Simulation summary

formula, case, functional, remark, result
thiophene adsorbed on bare anatase TiO2(101), "molecular adsorption, coverage 0.86 nm⁻²", HSE06-D3//r2SCAN+rVV10, not checked against measurements, E_ads (negative for stable adsorption) -0.85 eV
"SiH(NMe2)3 adsorbed on Si0.5Ge0.5(100)-(2×1), with one H on each dimer atom", "molecular adsorption, coverage 0.82 nm⁻²", RPBE-D3//r2SCAN+rVV10, not checked against measurements; one random arrangement of the alloy, E_ads (negative for stable adsorption) -0.53 eV
HBr on clean TiN(100), "molecular adsorption, coverage 0.86 nm⁻²", r2SCAN+rVV10, "this method missed its lab check; the program warned about an electronic state; at best metastable, as a reacted form is lower in r2SCAN+rVV10", E_ads (negative for stable adsorption) -0.30 eV
"MeOH adsorbed on hydroxylated α-Al2O3(0001), with 15.3 bridging OH per nm²", "coverage 0.73 per nm², intact", RPA@PBEsol//r2SCAN+rVV10, not checked against measurements, E_ads (negative for stable adsorption) -0.54 eV
"GaMe3 adsorbed on Si(100)-(2×1), with one F on each dimer atom", "molecular adsorption, coverage 0.85 nm⁻²", r2SCAN+rVV10, "not checked against measurements; at best metastable, as a reacted form is lower in r2SCAN+rVV10", E_ads (negative for stable adsorption) -0.48 eV
adsorbed N2 on bare Mo(110), "molecular adsorption, coverage 0.89 nm⁻²", RPBE, the same calculation in r2SCAN+rVV10 missed its lab check, E_ads (negative for stable adsorption) -0.85 eV
NH3 adsorbed on α-cristobalite SiO2(101) with 4.9 Si-H per nm², "coverage 0.61 per nm², intact", HSE06-D3//r2SCAN+rVV10, not checked against measurements, E_ads (negative for stable adsorption) -0.22 eV
RuO4 adsorbed on the Ir(111)(2×2)-O surface with O in fcc hollows at 1/4 ML, "molecular adsorption, coverage 0.98 nm⁻²", rev-vdW-DF2, not checked against measurements; a bond of the surface opens, E_ads (negative for stable adsorption) -2.00 eV
SiF4 on clean monoclinic HfO2(-111), "molecular adsorption, coverage 0.76 nm⁻²", RPBE-D3//r2SCAN+rVV10, "not checked against measurements; at best metastable, as a reacted form is lower in r2SCAN+rVV10", E_ads (negative for stable adsorption) -1.24 eV
"atomic O adsorbed on hydroxylated wurtzite ZnO(0001), with 5.6 bridging OH per nm²", areal density of adsorbates: 0.92 nm⁻², HSE06-D3//r2SCAN+rVV10, not checked against measurements; the slab has an unscreened polarization field; a bond of the surface opens, E_ads (negative for stable adsorption) -2.27 eV; E_ad referenced to 0.5 O2 0.44 eV
(CH3)3CNH2 adsorbed on Rh(111), -, r2SCAN+rVV10//rev-vdW-DF2, the same calculation in rev-vdW-DF2 missed its lab check; the slab's lower magnetic state isn't used, "adsorption energy (negative values indicate binding) -1.67 eV; formation energy relative to CH4(g), NH3(g) and H2(g) 1.26 eV"
NH3 adsorbed on Ru(0001) precovered with 1.3 dmpd per nm², "1.59 nm² cell, dmpd: 2,4-dimethylpentadienyl", rev-vdW-DF2, this method missed its lab check on clean surfaces, adsorption energy (negative values indicate binding) -0.87 eV